scalar-relativistic MP2 run on sulfur–cadmium neutral-atom pair in isolation, lowest-lying state found, measured from the free-atom dissociation limit (remark: not checked against measurements) finished: interatomic potential energy U(r) at r = 2 Å = -0.617 eV, interatomic potential energy U(r) at r = 2.2 Å = -1.089 eV
scalar-relativistic MP2 run on an isolated pair of neutral Zn and Sb atoms, lowest electronic state found, relative to the separate atoms (remark: not checked against measurements) finished: interatomic potential energy U(r) at r = 0.8 Å = 443.2 eV, interatomic potential energy U(r) at r = 0.9 Å = 274.1 eV, interatomic potential energy U(r) at r = 1 Å = 168.2 eV, interatomic potential energy U(r) at r = 1.1 Å = 104.5 eV, interatomic potential energy U(r) at r = 1.2 Å = 66.15 eV, interatomic potential energy U(r) at r = 1.3 Å = 42.39 eV
scalar-relativistic Hartree-Fock run on argon–titanium neutral-atom pair in isolation, lowest-lying state found, measured from the free-atom dissociation limit (remark: not checked against measurements) finished: interatomic potential energy U(r) at r = 0.2 Å = 7693.1 eV, interatomic potential energy U(r) at r = 0.25 Å = 4947.5 eV, interatomic potential energy U(r) at r = 0.3 Å = 3262.5 eV, interatomic potential energy U(r) at r = 0.35 Å = 2232.9 eV, interatomic potential energy U(r) at r = 0.4 Å = 1588.1 eV, interatomic potential energy U(r) at r = 0.45 Å = 1159.2 eV
scalar-relativistic PBE0 run on scandium–zinc neutral-atom pair in isolation, lowest-lying state found, measured from the free-atom dissociation limit (remark: not checked against measurements) finished: interatomic potential energy U(r) at r = 1.8 Å = 4.201 eV, interatomic potential energy U(r) at r = 2 Å = 1.973 eV, interatomic potential energy U(r) at r = 2.2 Å = 0.859 eV, interatomic potential energy U(r) at r = 2.4 Å = 0.361 eV, interatomic potential energy U(r) at r = 2.6 Å = 0.198 eV
scalar-relativistic Hartree-Fock run on bromine–antimony neutral-atom pair in isolation, lowest-lying state found, measured from the free-atom dissociation limit (remark: not checked against measurements) finished: interatomic potential energy U(r) at r = 2.2 Å = -0.572 eV, interatomic potential energy U(r) at r = 2.4 Å = -1.357 eV
scalar-relativistic CCSD(T) run on magnesium–chlorine neutral-atom pair in isolation, lowest-lying state found, measured from the free-atom dissociation limit (remark: not checked against measurements) finished: interatomic potential energy U(r) at r = 0.9 Å = 81.28 eV, interatomic potential energy U(r) at r = 1 Å = 56.56 eV, interatomic potential energy U(r) at r = 1.1 Å = 39.62 eV, interatomic potential energy U(r) at r = 1.2 Å = 26.99 eV, interatomic potential energy U(r) at r = 1.3 Å = 17.40 eV, interatomic potential energy U(r) at r = 1.4 Å = 10.39 eV
scalar-relativistic MP2 run on vanadium–germanium neutral-atom pair in isolation, lowest-lying state found, measured from the free-atom dissociation limit (remark: not checked against measurements) finished: interatomic potential energy U(r) at r = 1.4 Å = 15.72 eV, interatomic potential energy U(r) at r = 1.5 Å = 9.267 eV, interatomic potential energy U(r) at r = 1.6 Å = 5.777 eV, interatomic potential energy U(r) at r = 1.8 Å = 0.955 eV, interatomic potential energy U(r) at r = 2 Å = -0.295 eV
scalar-relativistic ωB97M-V run on beryllium–fluorine neutral-atom pair in isolation, lowest-lying state found, measured from the free-atom dissociation limit (remark: not checked against measurements) finished: interatomic potential energy U(r) at r = 0.05 Å = 7544.6 eV, interatomic potential energy U(r) at r = 0.07 Å = 4848.0 eV, interatomic potential energy U(r) at r = 0.1 Å = 2929.3 eV, interatomic potential energy U(r) at r = 0.125 Å = 2077.7 eV, interatomic potential energy U(r) at r = 0.15 Å = 1533.1 eV, interatomic potential energy U(r) at r = 0.2 Å = 900.5 eV
scalar-relativistic LDA run on an isolated pair of neutral Co and Ni atoms, lowest electronic state found, relative to the separate atoms (remark: not checked against measurements) finished: interatomic potential energy U(r) at r = 1.2 Å = 20.58 eV, interatomic potential energy U(r) at r = 1.3 Å = 10.46 eV, interatomic potential energy U(r) at r = 1.4 Å = 4.319 eV, interatomic potential energy U(r) at r = 1.5 Å = 0.632 eV, interatomic potential energy U(r) at r = 1.6 Å = -1.527 eV, interatomic potential energy U(r) at r = 1.8 Å = -3.361 eV
scalar-relativistic LDA run on an isolated pair of neutral Cu and Hg atoms, lowest electronic state found, relative to the separate atoms (remark: not checked against measurements) finished: interatomic potential energy U(r) at r = 0.35 Å = 8105.9 eV, interatomic potential energy U(r) at r = 0.4 Å = 5530.3 eV, interatomic potential energy U(r) at r = 0.45 Å = 3903.0 eV, interatomic potential energy U(r) at r = 0.5 Å = 2808.6 eV, interatomic potential energy U(r) at r = 0.6 Å = 1479.6 eV, interatomic potential energy U(r) at r = 0.7 Å = 816.6 eV
scalar-relativistic r²SCAN run on cobalt–rhodium neutral-atom pair in isolation, lowest-lying state found, measured from the free-atom dissociation limit (remark: not checked against measurements) finished: interatomic potential energy U(r) at r = 0.3 Å = 7800.8 eV, interatomic potential energy U(r) at r = 0.35 Å = 5239.0 eV, interatomic potential energy U(r) at r = 0.4 Å = 3634.3 eV, interatomic potential energy U(r) at r = 0.45 Å = 2595.9 eV, interatomic potential energy U(r) at r = 0.5 Å = 1906.3 eV, interatomic potential energy U(r) at r = 0.6 Å = 1015.7 eV
scalar-relativistic ωB97M-V run on gallium–krypton neutral-atom pair in isolation, lowest-lying state found, measured from the free-atom dissociation limit (remark: not checked against measurements) finished: interatomic potential energy U(r) at r = 1.2 Å = 58.46 eV, interatomic potential energy U(r) at r = 1.3 Å = 39.96 eV, interatomic potential energy U(r) at r = 1.4 Å = 27.49 eV, interatomic potential energy U(r) at r = 1.5 Å = 19.03 eV, interatomic potential energy U(r) at r = 1.6 Å = 13.27 eV, interatomic potential energy U(r) at r = 1.8 Å = 6.621 eV
scalar-relativistic MP2 run on chromium–xenon neutral-atom pair in isolation, lowest-lying state found, measured from the free-atom dissociation limit (remark: not checked against measurements) finished: interatomic potential energy U(r) at r = 2 Å = 4.071 eV, interatomic potential energy U(r) at r = 2.2 Å = 1.854 eV, interatomic potential energy U(r) at r = 2.4 Å = 0.849 eV, interatomic potential energy U(r) at r = 2.6 Å = 0.401 eV, interatomic potential energy U(r) at r = 2.8 Å = 0.198 eV, interatomic potential energy U(r) at r = 3 Å = 0.098 eV
scalar-relativistic ωB97M-V run on free pair of neutral lithium atoms, lowest-lying state found, measured from the free-atom dissociation limit (remark: not checked against measurements) finished: interatomic potential energy U(r) at r = 0.05 Å = 2024.3 eV, interatomic potential energy U(r) at r = 0.07 Å = 1317.6 eV, interatomic potential energy U(r) at r = 0.1 Å = 812.1 eV, interatomic potential energy U(r) at r = 0.125 Å = 590.5 eV, interatomic potential energy U(r) at r = 0.15 Å = 451.2 eV, interatomic potential energy U(r) at r = 0.2 Å = 290.4 eV
scalar-relativistic LDA run on zirconium–cadmium neutral-atom pair in isolation, lowest-lying state found, measured from the free-atom dissociation limit (remark: not checked against measurements) finished: interatomic potential energy U(r) at r = 2.2 Å = 0.751 eV, interatomic potential energy U(r) at r = 2.4 Å = -0.345 eV, interatomic potential energy U(r) at r = 2.6 Å = -0.782 eV, interatomic potential energy U(r) at r = 2.8 Å = -0.883 eV
scalar-relativistic ωB97M-V run on potassium–zinc neutral-atom pair in isolation, lowest-lying state found, measured from the free-atom dissociation limit (remark: not checked against measurements) finished: interatomic potential energy U(r) at r = 1.8 Å = 5.862 eV, interatomic potential energy U(r) at r = 2 Å = 3.571 eV, interatomic potential energy U(r) at r = 2.2 Å = 2.244 eV, interatomic potential energy U(r) at r = 2.4 Å = 1.322 eV, interatomic potential energy U(r) at r = 2.6 Å = 0.741 eV, interatomic potential energy U(r) at r = 2.8 Å = 0.385 eV